## Sc4OSe3 (Cmmm)
MACE-MPA-0 (machine-learned potential) results
minimum optical phonon frequency ω_min at the Γ point (imaginary modes negative): 40.33 cm-1

## Sc2PbGeO6 (R3), same cell size and shape as PbSc2SnO6
DFT (PBEsol) results
minimum optical phonon frequency ω_min at the Γ point (imaginary modes negative): 55.52 cm-1

## orthorhombic platinum monosilicide (Pnma), biaxially strained by +3% in the (100) plane
r2SCAN meta-GGA results
minimum optical phonon frequency ω_min at the Γ point (imaginary modes negative): -39.61 cm-1

## ordered Hg0.25Zn0.75Se (R3m)
r2SCAN meta-GGA results
minimum optical phonon frequency ω_min at the Γ point (imaginary modes negative): 23.73 cm-1
lattice contribution to the thermal conductivity normal to the c axis at 300 K: 2.852 W/mK

## CdZr2Sc2 (I4/mmm)
MACE-MPA-0 (machine-learned potential) results
minimum optical phonon frequency ω_min at the Γ point (imaginary modes negative): 75.59 cm-1

## SrGeBr (R-3m)
PET-MAD-S 1.6 (machine-learned potential) results
minimum optical phonon frequency ω_min at the Γ point (imaginary modes negative): 48.12 cm-1

## RuBa2BO6 (Fm-3m)
HSE06 hybrid DFT results
remark: not the ground state
minimum optical phonon frequency ω_min at the Γ point (imaginary modes negative): -732.6 cm-1

## GeSbSe3 (R-3), +1% uniaxial strain along [1-100]
rVV10 results
minimum optical phonon frequency ω_min at the Γ point (imaginary modes negative): 35.11 cm-1

## ZrHf3CN3 (P3m1)
DFT (PBEsol) results
minimum optical phonon frequency ω_min at the Γ point (imaginary modes negative): 87.66 cm-1
phonon-limited basal-plane resistivity at 300 K: 29.11 uOhm cm
e-ph resistivity at 300 K (I ∥ c): 11.62 uOhm cm
electron-phonon coupling constant λ: 0.400
300 K electron mean free path: 8.015 nm

## antimony sulfide bromide (C2/m), at 2 GPa
rVV10 results
minimum optical phonon frequency ω_min at the Γ point (imaginary modes negative): 53.07 cm-1

## elemental silicon (Ia-3), at 2 GPa
modified Tersoff (force field) results
minimum optical phonon frequency ω_min at the Γ point (imaginary modes negative): -103.6 cm-1

## TiNiGe (P-6m2), on the lattice of TiIrGe
SevenNet-0 (machine-learned potential) results
minimum optical phonon frequency ω_min at the Γ point (imaginary modes negative): 105.8 cm-1